We ran PBEsol ΔSCF on r²SCAN+rVV10 geometries on an In atom (bonded to 3 I, and to O of the surface) of intact adsorbed InI3 on α-cristobalite SiO₂(101) surface with 4.9 single silanol groups per nm² (coverage 0.61 × 10¹⁴ cm⁻²) (remark: its lab check passed, but had no case like this; its calibration, in a metal, may not carry over) and found that its core-level In 3d5/2 binding energy (from the vacuum level of the adsorbate-free surface, calibrated to one measured line) is 451.21 eV.
We ran DD-PBE0 on HSE06 geometries on Y replacing Hf (YHf) in polar orthorhombic HfO₂ (Pca2₁, no. 29) (charge +1, spin 1, about C1 symmetry, nucleus: Hf with 7 O at 2.02 to 2.18 Å, 2.18 Å from the atom with the most spin) (remark: a lower, rearranged state exists; the defect's images may have set the spin's place; the electron may be partly the host's own) and found that its net spin on the atom (in its Voronoi cell) is -0.023 electrons.